First-principles data

crystal  space group  system  functional  enthalpy of formation [eV atom⁻¹]  experiment
Mo2WCaS4  P-1, No. 2  -  r2SCAN+rVV10  -1.10  -
rhombohedral GaF3  -  treated as non-magnetic  r2SCAN meta-GGA  -2.89  GaF3 (hexagonal, R-3c): formation enthalpy -1163 kJ/mol
Pu6CuRb5Cl36  P3, No. 143  -  r2SCAN+U  -1.74  -
KVO2(OH)2  P21  -  r2SCAN meta-GGA  -1.94  -
Zr4ZnSr23O32  Cm, No. 8  -  PBE0  -2.94  -
Cu5S3  R-3m, No. 166  treated as non-magnetic  r2SCAN meta-GGA  -0.22  -
PdSiSe  Pca21  -  r2SCAN+rVV10  -0.48  -
SrGeO3  Ia-3, No. 206  -  GGA-PBEsol  -2.29  -
Bi15Ni26S16  Pm, No. 6  -  r2SCAN+rVV10  -0.30  -
Sc3ZrNbSnB8Bi  P3m1, No. 156  -  r2SCAN meta-GGA  -0.79  -
SnCr3C6SbTe2  P3m1, No. 156  -  r2SCAN meta-GGA  -0.08  -
Zr2Rb3I7  C2/c, No. 15  -  r2SCAN+rVV10  -1.34  -
Cu2BaO4  P4/mnc, No. 128  -  r2SCAN+U  -1.37  -
La3ReO6Cl3  P63/m  -  r2SCAN+rVV10  -3.07  -
Rh2InGa  Fm-3m  -  r2SCAN+rVV10  -0.57  -
Ba3TiO5  P3121  -  HSE06 hybrid DFT  -2.92  -
VSc6O12  R-3, No. 148  -  r2SCAN meta-GGA  -3.43  -
Cr2Li2O7  C2/c, No. 15  -  r2SCAN+rVV10  -2.00  -
GaTi3O  Cmcm, No. 63  -  r2SCAN meta-GGA  -1.46  -
Ga7Hg16Ag8GdS32  P-42m, No. 111  -  r2SCAN meta-GGA  -0.46  -
PbTi6C5  P6_3/mmc, No. 194  -  r2SCAN meta-GGA  -0.88  -
GaRa3N3  Pnma, No. 62  -  r2SCAN meta-GGA  -0.48  -
Zn16Cd15MgTe31S  Cm, No. 8  -  HSEsol  -0.57  -
Au6Pd4Nb5  P4_2/n, No. 86  -  r2SCAN meta-GGA  -0.25  -
AuW2Ta4Te  Cmcm, No. 63  -  r2SCAN meta-GGA  -0.10  -
CsSi  I41/acd  -  r2SCAN+rVV10  -0.18  -
Pd6Ge2Bi  P-62m, No. 189  -  r2SCAN+rVV10  -0.37  -
As2Se3  Pna2_1, No. 33  -  r2SCAN+D4  -0.12  As2Se3 (phase not stated): formation enthalpy -103 kJ/mol (single crystal, 298.15 K, uncertainty 21 kJ/mol, direct synthesis calorimetry)
ScBiO4  Cmmm, No. 65  -  r2SCAN meta-GGA  -2.14  -
Hf4CuBi2S11Cl  P2_1/m, No. 11  -  GGA-PBEsol  -1.14  -
Nb10Mo2C11  Cm  -  r2SCAN meta-GGA  -0.53  -
HfNb5Ge6Sb5Te  P4mm  -  r2SCAN meta-GGA  -0.41  -